Simulation summary

* [Bi(C₂H₃N₃)(OH)(H₂O)₄]²⁺(aq), pentagonal pyramidal, singlet, ligand bound by 1 ring N, protonated at ring N; ligand, in any protonation state: 1,2,4-triazole: ωB97M-V/SMD//B3LYP-D4 with no outer waters IAO net charge q(Bi) 1.77 e, intrinsic atomic orbital charge on the 1,2,4-triazole ligand 0.29 e, average IAO charge per water ligand 0.12 e, OH ligand charge (IAO) -0.53 e, q_IAO(most positive H) 0.433 e
* aqueous [Bi(NH3)(OH)(H2O)5]²⁺, distorted pentagonal bipyramidal, singlet: ωB97M-V/SMD//B3LYP-D4 with no outer waters IAO net charge q(Bi) 1.75 e, intrinsic atomic orbital charge on the ammonia ligand 0.26 e, average IAO charge per water ligand 0.11 e, OH ligand charge (IAO) -0.54 e, q_IAO(most positive H) 0.432 e